Simulation summary

| crystal | system | theory | remark | result |
|---|---|---|---|---|
| α-cristobalite SiO2(101) with 4.9 single silanols per nm² | C atom (bonded to 3 C and Y; one of 3 alike) of intact adsorbed Y(MeCp)3, coverage 0.61 per nm² | r2SCAN ΔSCF on r2SCAN+rVV10 geometries | not checked against measurements | core-level C 1s binding-energy shift (relative to C bonded to 3 C and Y in gaseous Y(MeCp)3) -0.49 eV; initial-state part of the C 1s shift (relative to C bonded to 3 C and Y in gaseous Y(MeCp)3) 0.12 eV; final-state (screening) part of the C 1s shift (relative to C bonded to 3 C and Y in gaseous Y(MeCp)3) -0.61 eV |
| bare Ru(0001) surface | C atom (bonded to 3 H and C; one of 4 alike) of intact adsorbed Hf(NEtMe)4, adsorption density 0.63 nm⁻² | PBEsol ΔSCF on r2SCAN+rVV10 geometries | not checked against measurements | core-level C 1s binding-energy shift (relative to C bonded to 3 H and C in gaseous Hf(NEtMe)4, after adding the adsorbate-free surface's work function) -0.34 eV |